Calculated properties

With r²SCAN, we obtain for Ba2DyReO6 (Fm-3m) a shear modulus μ of 70.2 GPa, a modulus of elasticity in tension of 183 GPa, a Poisson ratio of 0.31, a ρ_calc of 8.12 g/cm3, a B of 157 GPa and a universal anisotropy factor A_U of 0.10.

Calculations on orthorhombic lanthanum nickel phosphide La₂Ni₈P (Amm2, orthorhombic) with r²SCAN yield a stiffness matrix element C44 of 58.7 GPa, a stiffness matrix element C55 of 72.6 GPa and a stiffness matrix element C66 of 42.3 GPa.

With r²SCAN, we obtain for monoclinic Cd₃F₄Se (Cc, monoclinic) a mean Bader basin volume V_Bader of Cd of 16.8 Å^3, a mean Bader basin volume V_Bader of Se of 32.8 Å^3 and a mean Bader basin volume V_Bader of F of 14.6 Å^3.

With r²SCAN+rVV10, we obtain for tetragonal calcium bismuth arsenide Ca₈BiAs₅ (I4̄, tetragonal) an ω_p of 1.86 eV, an RMS Fermi velocity of 2.24 ×10⁵ m/s, a product of resistivity and mean free path of 36.9 ×10⁻¹⁶ Ω m², a minimum plasma energy ħω_p of 1.78 eV, an ω_p,max of 1.90 eV and a resistivity–mean free path product along the best axis of 35.3 ×10⁻¹⁶ Ω m².

Calculations on rhombohedral lithium palladium scandium oxide Li₃PdSc₃O₈ (R3̄m, rhombohedral) with r²SCAN yield a mean atomic volume of 10.6 Å3/atom.

Calculations on tetragonal BaF₁₂P₂ (P4̄m2, tetragonal) with r²SCAN+rVV10 yield a ρ_calc of 3.21 g/cm3.

With r²SCAN, we obtain for LiGd4CuO8 (Cmmm) an O 2p orbital occupancy per atom of 4.9 and a mean energy of the filled oxygen 2p states measured from the valence band edge of -2.11 eV.

With r²SCAN, we obtain for monoclinic manganese iron boride Mn₃FeB₄ (Pm, monoclinic) a site-resolved magnetic moment (Fe) of 2.01 μ_B.

With r²SCAN, we obtain for tetragonal silver copper fluoride AgCuF₃ (P4/mbm, tetragonal) a saturation magnetisation μ_0M_s of 0.19 T and a spin polarization P at the Fermi energy of -100 %.

Calculations on monoclinic cesium lithium chloride CsLiCl₂ (C2/c, monoclinic) with r²SCAN+rVV10 yield an electron m* (∥ b) of 0.40 mₑ, an electron mass in a direction 20° away from the perpendicular to the b–c plane of 0.45 mₑ and an electron effective mass along an axis tilted 14 degrees from [101̄] of 0.49 mₑ.

With r²SCAN, we obtain for hexagonal Sr-Zn-Ga compound Sr₃Zn₂Ga₄ (P6̄m2, hexagonal) a calculated energy band gap of 0.00 eV.

With r²SCAN+rVV10, we obtain for monoclinic C₁₂H₂₀N₂O (P2₁, monoclinic) a C 2p orbital occupancy per atom of 2.9, a mean energy of the filled carbon 2p states measured from the valence band edge of -5.36 eV, a H 1s orbital occupancy per atom of 0.6, a mean energy of the filled hydrogen 1s states measured from the valence band edge of -5.82 eV, an O 2p orbital occupancy per atom of 4.8 and a mean energy of the filled oxygen 2p states measured from the valence band edge of -4.30 eV.

Calculations on Ba8Sn2Ge (C2/m) with r²SCAN yield a calculated energy band gap of 0.00 eV.

Calculations on orthorhombic ClH₂O₂Sm (Pnma, orthorhombic) with r²SCAN yield an electric field gradient V_zz at Cl of -4.52 ×10²¹ V/m², a Cl quadrupolar asymmetry parameter η_Q of 0.52, a Cl quadrupolar coupling constant C_Q (absolute value) of 8.92 MHz and a frequency of the uppermost Cl NQR line of 4.66 MHz.

With r²SCAN, we obtain for rhombohedral Pt-Sn compound Pt₃Sn₄ (R3̄m, rhombohedral) a L* (CIELAB colour) of 78, an a* of 3, a CIELAB b* (+ yellow, − blue) of -3 and a C*_ab of 4.

With r²SCAN+rVV10, we obtain for orthorhombic Ag₂GeMnSe₄ (Pmn2₁, orthorhombic) a Ge 4p orbital occupancy per atom of 2.2, a Se 4p orbital occupancy per atom of 4.7 and a mean energy of the filled selenium 4p states measured from the valence band edge of -3.06 eV.

Calculations on Rb2ZrSi3O9 (P63/m) with r²SCAN yield an E above hull of 0.0 meV/atom, an atomization energy per atom of 6.19 eV atom⁻¹ and a ρ_calc of 3.67 g/cm3.

Calculations on tetragonal yttrium aluminum silicide Y₂AlSi₂ (P4/mbm, tetragonal) with r²SCAN yield a PDOS(E_F) of yttrium 4d orbitals per eV per atom of Y of 0.40, a PDOS(E_F) of aluminum 3p orbitals per eV per atom of Al of 0.096 and a PDOS(E_F) of silicon 3p orbitals per eV per atom of Si of 0.15.

Calculations on orthorhombic yttrium titanium sulfide YTiS₃ (Pnma, orthorhombic) with r²SCAN yield a ρ × λ (worst axis) of 210 ×10⁻¹⁶ Ω m² and a current spin polarization of 100 %.

With r²SCAN shifted to the HSE06 gap, we obtain for monoclinic AsO₆RbU (C2/c, monoclinic) a static index of refraction (electronic only) of 1.68, a high-frequency relative permittivity of 2.82, a RI at 589 nm of 1.70, a birefringence Δn at long wavelengths of 0.069, an optical birefringence at 589 nm of 0.065 and an Abbe number V_d of 39.

With r²SCAN shifted to the HSE06 gap, we obtain for tetragonal copper mercury oxide Cu₂HgO₄ (I4₁/a, tetragonal) a calculated energy difference ΔE (absorption onset minus band gap) of 0.20 eV, an absorption threshold for vertical transitions at α = 10 μm⁻¹ of 2.42 eV, an optical absorption coefficient for vertical transitions at a wavelength of 589 nm of 9.2 per μm and an ideal solar conversion efficiency of a 0.5 micron thick PV cell without phonon-assisted absorption of 25.6 %.

Calculations on rhombohedral strontium manganese oxide Sr₆Mn₅O₁₅ (R32, rhombohedral) with r²SCAN+U yield a density-of-states mass of conduction electrons of 5.6 mₑ, an effective density of states at the conduction band edge at 300 K of 3.3e+20 per cm³, a separation between the lowest conduction band and the next one of the same spin of 0.00 eV, a density of states effective mass of holes of 26 mₑ, an effective density of states for holes at T = 300 K of 3.4e+21 per cm³ and a spacing between the uppermost valence band and the next one of like spin of 0.00 eV.

Calculations on Ho5PdBi2 (Pnma) with r²SCAN+rVV10 yield an average net Bader charge per Ho atom of 1.25 e, an average net Bader charge per Pd atom of -2.54 e and an average net Bader charge per Bi atom of -1.86 e.

With r²SCAN, we obtain for monoclinic copper cobalt sulfide CuCoS₄ (P2/m, monoclinic) an unscreened plasma energy of the conduction electrons of 3.78 eV, a smallest principal Drude plasma energy ħω_p of 3.30 eV, a lowest bulk plasmon energy of 21.08 eV, a solar-weighted absorptance of an optically thick sample of 59 %, a luminous transmittance of a 10 nm thick film of 58 % and a width of the hyperbolic frequency range of 0.00 eV.